DFT results

AlLa2O6Sc [R-3, #148], (11-20) facet, against: InP | band alignment (HSE06, as a correction to r2SCAN) | ΔE_c relative to InP (HSE06) 3.17 eV | hole barrier height Φ_h from InP (HSE06) 1.53 eV | HSE06 min(CBO, VBO) vs. InP 1.53 eV
ScInF6 [R-3], (01-12) surface, against: InP | band alignment (HSE06, as a correction to r2SCAN) | ΔE_c relative to InP (HSE06) 0.31 eV | hole barrier height Φ_h from InP (HSE06) 6.71 eV | HSE06 min(CBO, VBO) vs. InP 0.31 eV